MgSc2Au [P4/mmm, No. 123] by r2SCAN -> density of electronic states g(E) within roughly 0.4 eV on either side of the Fermi level 0.581 states/eV per atom
RbO2 [C2/c] by PBEsol -> density of electronic states g(E) within roughly 0.2 eV on either side of the Fermi level 1.623 states/eV per atom
Ta2Mn3Ge [R-3m, No. 166], neutral Ge vacancy, supercell of 24 atoms by PBEsol -> density of electronic states g(E) within roughly 0.4 eV on either side of the Fermi level 1.076 states/eV per atom, spin polarization near the Fermi level 30.69 %, net magnetic moment of the simulation cell (spin only) 7.362 μB, highest spin moment of any atom 1.158 μB
Al2PBi [I-42d, No. 122] by r2SCAN+SOC -> calculated widest gap in the density of states around EF 0.933 eV, calculated occupied-unoccupied gap 0.933 eV
FeIrCo4 (110) [Pmmm, No. 47], t_film = 6.2 Å by HSE06 (remark: not the ground state; doubtful) -> electron work function 5.02 eV
CdZn7S8 [Pm], Al substituting for Zn (site 4 of 7), 1 in 14 by LDA (remark: doubtful: it includes the strain energy of another functional's geometry) -> ΔE_sub 0.99 eV
AuAg5Zn6 [Cmmm, No. 65] by HSE06 -> density of electronic states g(E) within roughly 0.4 eV on either side of the Fermi level 0.216 states/eV per atom
Mg2Sc2Pt3 [R-3m, No. 166], neutral Sc antisite on the Pt site (14-fold site), pure-element reservoirs, 49-atom supercell by HSE06 (remark: doubtful: it includes the strain energy of another functional's geometry) -> E_form 2.20 eV
TaIrRh (10-10) [P63/mmc, No. 194], t_film = 15.2 Å by PBEsol -> density of electronic states g(E) within roughly 0.2 eV on either side of the Fermi level 0.689 states/eV per atom
TiTaC2 [R-3m, No. 166], Mo dopant on a Ti site (site 2 of 3), Mo doping level: 8.33% by PBEsol -> density of electronic states g(E) within roughly 0.4 eV on either side of the Fermi level 0.295 states/eV per atom
AgHgSI [Pmma, No. 51], Se dopant on an I site (6-fold site), substitution level 1/8 by PBEsol -> net magnetic moment of the simulation cell (spin only) 0.997 μB, highest spin moment of any atom 0.227 μB
TiPd8 [I4/mmm, No. 139] by r2SCAN -> density of electronic states g(E) within roughly 0.2 eV on either side of the Fermi level 0.929 states/eV per atom